DFT results

r²SCAN+rVV10 predicts that GeSb2Te4 (R3m) has a mean electron effective mass of 0.22 m_e.

r²SCAN+rVV10 gives K₂AgVSe₄ (Fddd) a mean electron effective mass of 4.30 m_e.